DFT results

Formula & Space group & System & Functional & Remark & Result \\
\hline
PdGa5 & I4/mcm, tetragonal & neutral N_i, 24-atom cell & BEEF-vdW & - & near-Fermi-level density of states (DOS, window half-width ≈ 0.4 eV) 0.255 states/eV per atom \\
(0 1 0) Cs2AgCl7 surface & I4/mmm, tetragonal & 15.1 Å film & PBEsol & - & calculated band gap 0.90 eV \\
(0 1 0) Fe3Si4 surface & C2/m, monoclinic & 3.6 Å film & r2SCAN+rVV10 & - & vacuum work function 4.49 eV \\
YNi4ZnSn2 & R-3m & (11-20) surface, 6.3 Å film & LDA & doubtful & near-Fermi-level density of states (DOS, window half-width ≈ 0.2 eV) 0.612 states/eV per atom \\
(0 0 1) Fe2GeO5 surface & Cmcm, orthorhombic & 4.7 Å film & PBEsol+DMFT & - & calculated band gap 2.43 eV \\
(1 0 1) Ra2TeH2 surface & I4/mmm, tetragonal & 4.2 Å film & HSEsol & doubtful: it includes the strain energy of another functional's geometry & specific surface energy 0.43 J m-2 \\
Ta2ReS5Se & Cm & sheet, 1 layer & HISS+SOC & - & near-Fermi-level density of states (DOS, window half-width ≈ 0.2 eV) 0.324 states/eV per atom \\
(1 0 0) MnGa3 surface & P42/mnm, tetragonal & 15.4 Å film & PBEsol & - & near-Fermi-level density of states (DOS, window half-width ≈ 0.2 eV) 0.471 states/eV per atom; near-E_F spin polarization 26.25 %; largest local spin magnetic moment μ_spin 2.570 μB \\